formula; space group; system; theory; remark; result
alpha-germanium monotelluride; R3m; F_{Te} defect, using elemental reference phases for the atomic chemical potentials; r2SCAN+rVV10 with HSE06 band edges; not checked against measurements; "formation energy with Fermi level in mid gap -1.61 eV; most stable charge with Fermi level in mid gap 1 e"
tetragonal perovskite lead titanium oxide; -; Mg_{Pb} defect, using elemental reference phases for the atomic chemical potentials; rev-vdW-DF2 with HSE06 band edges; not checked against measurements; "formation energy with Fermi level in mid gap -2.15 eV; most stable charge with Fermi level in mid gap 0.00 e"
anatase titania; I4_1/amd; Na_{Ti} defect, using elemental reference phases for the atomic chemical potentials; r2SCAN with HSE06 band edges; not checked against measurements; "formation energy with Fermi level in mid gap 8.74 eV; most stable charge with Fermi level in mid gap -3 e"
h-BN; P63/mmc; O on N's site, with the pure elements as reservoirs; rev-vdW-DF2 with HSE06 band edges; not checked against measurements; "formation energy with Fermi level in mid gap -0.31 eV; most stable charge with Fermi level in mid gap 1 e"
ferroelectric LiNbO3; R3c; N on O's site, with the pure elements as reservoirs; r2SCAN with HSE06 band edges; not checked against measurements; "formation energy with Fermi level in mid gap 4.89 eV; most stable charge with Fermi level in mid gap -1 e"
dicopper oxide; Pn-3m; Fe_{Cu} defect, using elemental reference phases for the atomic chemical potentials; HSE06; "a hybrid suits this metal reservoir poorly; not checked against measurements"; "formation energy with Fermi level in mid gap -0.17 eV; most stable charge with Fermi level in mid gap 0.00 e; formation energy with Fermi level at valence band top (charge +1) -1.16 eV; formation energy with Fermi level at valence band top (charge 0) -0.17 eV"
InAl7N8; Cm; Ta_{i} defect, ordered alloy, chemical potentials referenced to the elemental phases; r2SCAN with HSE06 band edges; "a lower state may be missing; an unsure finite-size correction; not checked against measurements"; "formation energy with Fermi level in mid gap 6.99 eV; most stable charge with Fermi level in mid gap 3 e"
IGZO; R3m; P_{In} defect, using elemental reference phases for the atomic chemical potentials; r2SCAN with HSE06 band edges; not checked against measurements; "formation energy with Fermi level in mid gap -0.22 eV; most stable charge with Fermi level in mid gap 2 e"